- gaseous Mg(thd)2(tmeda), from the crystal with space group P21/c, 4 formula units per primitive cell, an ordered model of a disordered crystal: rev-vdW-DF2 dipole moment 2.92 D, mean Mg-O bond length 2.026 Å, mean Mg-N bond length 2.300 Å
- gaseous [La(SiH3)3]2: PBE0-D3(BJ) (remark: a species has a lower, rearranged form) dipole moment 0.10 D, HOMO energy -5.64 eV, calculated HOMO-LUMO gap 3.52 eV, zero-point energy 375.2 kJ/mol, standard entropy at 298 K 618 J/(mol K), harmonic wavenumber of the strongest infrared band 904 cm-1
- gaseous BMe2(StBu): PBE0-D3(BJ) dipole moment 1.55 D, HOMO energy -7.19 eV, calculated HOMO-LUMO gap 6.94 eV, zero-point energy 529.0 kJ/mol, standard entropy at 298 K 434 J/(mol K), harmonic wavenumber of the strongest infrared band 1106 cm-1
- gaseous GeCl3(StBu): PBE0-D3(BJ) dipole moment 3.59 D, HOMO energy -7.65 eV, calculated HOMO-LUMO gap 5.71 eV, zero-point energy 337.0 kJ/mol, standard entropy at 298 K 482 J/(mol K), harmonic wavenumber of the strongest infrared band 438 cm-1